According to r2SCAN meta-GGA, the Cd_In defect in rhombohedral indium gallium zinc oxide (R3m) (substitution level 1/4) has a net spin magnetic moment per cell of 1 μB and a largest single-site spin moment (m_max) of 0.152 μB.
According to MS0, the Ge_P defect in orthorhombic ScNaP₂S₆ (Fdd2) (25% Ge doping) (remark: doubtful: the moment doesn't fit the electron count, so bands are partly filled on this k-mesh) has a net spin magnetic moment per cell of 0.750 μB and a largest single-site spin moment (m_max) of 0.073 μB.
At the r2SCAN meta-GGA level, the Zn_W defect in tetragonal tungstia (P4/ncc) (substitution level 1/8) (remark: doubtful) shows a net spin magnetic moment per cell of 3.998 μB and a largest single-site spin moment (m_max) of 1.111 μB.
At the r2SCAN+rVV10 level, the Te_I defect in hexagonal zirconium(III) iodide (P6₃/mcm) (16.7% Te doping) (remark: doubtful: the moment doesn't fit the electron count, so bands are partly filled on this k-mesh) shows a net spin magnetic moment per cell of 0.500 μB and a largest single-site spin moment (m_max) of 0.151 μB.
At the TASK level, the Va_N× defect (site 3 of 7) in monoclinic Al₂Ga₄InN₇ (Cm) (42-atom simulation cell) (remark: doubtful) shows a net spin magnetic moment per cell of 1 μB.
At the DFT (PBEsol) level, Cu substituting for Ni in NiC2O4 (P21/c) (1 in 4) (remark: not the ground state; doubtful: two programs disagree under PBEsol) shows a net spin magnetic moment per cell of 5 μB.
At the rev-vdW-DF2 level, the Hg_Sb defect in orthorhombic chromium antimony triselenide (Pnma) (substitution level 1/8) shows a net spin magnetic moment per cell of 23 μB and a largest single-site spin moment (m_max) of 2.933 μB.
At the r2SCAN meta-GGA level, the Cr_Pb defect in pyrite-type plumbic oxide (substitution level 1/8) (remark: doubtful: the run may have ended in a false, metastable or unconverged electronic or spin state) shows a net spin magnetic moment per cell of 1.969 μB and a largest single-site spin moment (m_max) of 1.893 μB.
According to DD-r2SCANH, the In_Si defect (site 6 of 8) in orthorhombic GeSi₁₁ (Fmm2) (substitution level 1/33) (remark: doubtful) has a net spin magnetic moment per cell of 0.000 μB and a largest single-site spin moment (m_max) of 0.000 μB.
At the r2SCAN+rVV10 level, Cl substituting for O (3-fold site) in Sr2Ta2O7 (C2/m) (1 in 21) shows a net spin magnetic moment per cell of 1 μB.
According to DFT (PBEsol), the Mn_Rh defect in cubic RhAgCaH₆ (F-43m) (substitution level 1/4) has a net spin magnetic moment per cell of 2 μB.
At the r2SCAN meta-GGA level, the Sb_S defect (site 1 of 3) in trigonal SnPb₅S₃Se₃ (P3m1) (substitution level 1/9) (remark: doubtful) shows a net spin magnetic moment per cell of 0.494 μB and a largest single-site spin moment (m_max) of 0.106 μB.